First-principles data

La2IrCu2 in C2/m / r²SCAN / mean Bader basin volume V_Bader of La 23.5 Å3 / mean Bader basin volume V_Bader of Ir 26.6 Å3 / mean Bader basin volume V_Bader of Cu 20.5 Å3
Ta5Mn4Rh in P4/mmm / r²SCAN / mean Bader basin volume V_Bader of Ta 14.4 Å3 / mean Bader basin volume V_Bader of Mn 13.6 Å3 / mean Bader basin volume V_Bader of Rh 18.2 Å3
Y3Au2Ga in P4/mmm / r²SCAN / mean Bader basin volume V_Bader of Y 16.1 Å3 / mean Bader basin volume V_Bader of Au 30.6 Å3 / mean Bader basin volume V_Bader of Ga 28.3 Å3
CoGe2 in Fm-3m / r²SCAN / mean Bader basin volume V_Bader of Co 12.4 Å3 / mean Bader basin volume V_Bader of Ge 15.8 Å3
SrCaRhP in Amm2 / r²SCAN / mean Bader basin volume V_Bader of Sr 20.3 Å3 / mean Bader basin volume V_Bader of Ca 15.4 Å3 / mean Bader basin volume V_Bader of Rh 30.9 Å3 / mean Bader basin volume V_Bader of P 30.3 Å3
Sc4RhCu2In in R-3m / r²SCAN / mean Bader basin volume V_Bader of Sc 11.6 Å3 / mean Bader basin volume V_Bader of Rh 28.5 Å3 / mean Bader basin volume V_Bader of Cu 21.5 Å3 / mean Bader basin volume V_Bader of In 28.3 Å3
Cm(HF)(BF4)2F in P21/m / r²SCAN / ⟨V_Bader⟩(Cm) 16.1 Å3 / mean Bader basin volume V_Bader of B 1.0 Å3 / mean Bader basin volume V_Bader of H 0.9 Å3 / mean Bader basin volume V_Bader of F 14.8 Å3
Hf3CoIn in P21/m / r²SCAN / mean Bader basin volume V_Bader of Hf 17.8 Å3 / mean Bader basin volume V_Bader of Co 19.3 Å3 / mean Bader basin volume V_Bader of In 26.4 Å3
GdMoO4Br in P-1 / r²SCAN / mean Bader basin volume V_Bader of Gd 14.9 Å3 / mean Bader basin volume V_Bader of Mo 10.8 Å3 / mean Bader basin volume V_Bader of O 16.1 Å3 / mean Bader basin volume V_Bader of Br 36.0 Å3
HgGa2O4 in Fd-3m / r²SCAN / mean Bader basin volume V_Bader of Hg 19.6 Å3 / mean Bader basin volume V_Bader of Ga 7.4 Å3 / mean Bader basin volume V_Bader of O 11.9 Å3
Ba2RhCu in P63/mmc / r2SCAN+rVV10 / mean Bader basin volume V_Bader of Ba 45.3 Å3 / mean Bader basin volume V_Bader of Rh 27.9 Å3 / mean Bader basin volume V_Bader of Cu 19.7 Å3
RbCoVF6 in C2/c / r2SCAN+U / mean Bader basin volume V_Bader of Rb 30.5 Å3 / mean Bader basin volume V_Bader of Co 9.1 Å3 / mean Bader basin volume V_Bader of V 7.7 Å3 / mean Bader basin volume V_Bader of F 15.2 Å3
AgCu2PdCl8 in P2/m / r2SCAN+U+rVV10 / mean Bader basin volume V_Bader of Ag 17.2 Å3 / mean Bader basin volume V_Bader of Cu 11.4 Å3 / mean Bader basin volume V_Bader of Pd 16.7 Å3 / mean Bader basin volume V_Bader of Cl 26.9 Å3
Zn2FeSbO6 in P21/m / r2SCAN+U / mean Bader basin volume V_Bader of Zn 9.2 Å3 / mean Bader basin volume V_Bader of Fe 7.5 Å3 / mean Bader basin volume V_Bader of Sb 8.8 Å3 / mean Bader basin volume V_Bader of O 11.5 Å3
Zr4CoAu in P4/mcc / r²SCAN / mean Bader basin volume V_Bader of Zr 18.6 Å3 / mean Bader basin volume V_Bader of Co 19.7 Å3 / mean Bader basin volume V_Bader of Au 24.7 Å3
CaNiPt3B in Cmmm / r²SCAN / mean Bader basin volume V_Bader of Ca 13.0 Å3 / mean Bader basin volume V_Bader of Ni 13.1 Å3 / mean Bader basin volume V_Bader of Pt 19.9 Å3 / mean Bader basin volume V_Bader of B 6.4 Å3
C22H18CuN10O14S4 in P-1 / r2SCAN+rVV10 / mean Bader basin volume V_Bader of Cu 9.7 Å3 / mean Bader basin volume V_Bader of C 8.9 Å3 / mean Bader basin volume V_Bader of O 15.5 Å3 / mean Bader basin volume V_Bader of N 8.9 Å3 / mean Bader basin volume V_Bader of H 5.9 Å3 / mean Bader basin volume V_Bader of S 25.2 Å3
Ba2ScPt7As3 in I-4m2 / r²SCAN / mean Bader basin volume V_Bader of Ba 22.6 Å3 / mean Bader basin volume V_Bader of Sc 9.6 Å3 / mean Bader basin volume V_Bader of Pt 21.5 Å3 / mean Bader basin volume V_Bader of As 17.6 Å3
Pd12Ga3Sb in P4/mmm / r²SCAN / mean Bader basin volume V_Bader of Pd 15.7 Å3 / mean Bader basin volume V_Bader of Ga 12.1 Å3 / mean Bader basin volume V_Bader of Sb 16.6 Å3
Tm2Cu2In in P4/mbm / r²SCAN / mean Bader basin volume V_Bader of Tm 16.2 Å3 / mean Bader basin volume V_Bader of Cu 20.1 Å3 / mean Bader basin volume V_Bader of In 27.4 Å3
ZrNiAs in Pnma / r²SCAN / mean Bader basin volume V_Bader of Zr 14.1 Å3 / mean Bader basin volume V_Bader of Ni 13.0 Å3 / mean Bader basin volume V_Bader of As 18.9 Å3
SrAu2InGa in I-4m2 / r²SCAN / mean Bader basin volume V_Bader of Sr 19.7 Å3 / mean Bader basin volume V_Bader of Au 28.6 Å3 / mean Bader basin volume V_Bader of In 21.0 Å3 / mean Bader basin volume V_Bader of Ga 18.7 Å3
Sr(NO3)2 in Pa-3 / r²SCAN / mean Bader basin volume V_Bader of Sr 16.7 Å3 / mean Bader basin volume V_Bader of N 5.7 Å3 / mean Bader basin volume V_Bader of O 14.3 Å3
TlCrTeO6 in P-31c / r²SCAN / mean Bader basin volume V_Bader of Tl 15.7 Å3 / mean Bader basin volume V_Bader of Cr 7.6 Å3 / mean Bader basin volume V_Bader of Te 8.6 Å3 / mean Bader basin volume V_Bader of O 12.8 Å3
FeAuSb6 in C2/m / r2SCAN+rVV10 / mean Bader basin volume V_Bader of Fe 13.5 Å3 / mean Bader basin volume V_Bader of Au 24.2 Å3 / mean Bader basin volume V_Bader of Sb 27.5 Å3
NbMnPt2 in P4/mmm / r²SCAN / mean Bader basin volume V_Bader of Nb 12.9 Å3 / mean Bader basin volume V_Bader of Mn 10.8 Å3 / mean Bader basin volume V_Bader of Pt 18.6 Å3
Sr2Ti2O5 in Cc / r2SCAN+U / mean Bader basin volume V_Bader of Sr 16.5 Å3 / mean Bader basin volume V_Bader of Ti 9.7 Å3 / mean Bader basin volume V_Bader of O 15.0 Å3
LiMn3Cl8 in C2/m / r2SCAN+U+rVV10 / mean Bader basin volume V_Bader of Li 3.5 Å3 / mean Bader basin volume V_Bader of Mn 10.6 Å3 / mean Bader basin volume V_Bader of Cl 28.5 Å3
SrAlSn3 in C2/m / r²SCAN / mean Bader basin volume V_Bader of Sr 20.9 Å3 / mean Bader basin volume V_Bader of Al 21.1 Å3 / mean Bader basin volume V_Bader of Sn 32.9 Å3
tetragonal BaPbO3 in I4/mcm / r²SCAN / mean Bader basin volume V_Bader of Ba 23.2 Å3 / mean Bader basin volume V_Bader of Pb 13.3 Å3 / mean Bader basin volume V_Bader of O 14.1 Å3
bixbyite-type Tl2O3 / r²SCAN / mean Bader basin volume V_Bader of Tl 16.8 Å3 / mean Bader basin volume V_Bader of O 13.7 Å3
GaGeAt in Cmcm / r2SCAN+rVV10 / mean Bader basin volume V_Bader of Ga 19.8 Å3 / mean Bader basin volume V_Bader of Ge 25.2 Å3 / mean Bader basin volume V_Bader of At 48.3 Å3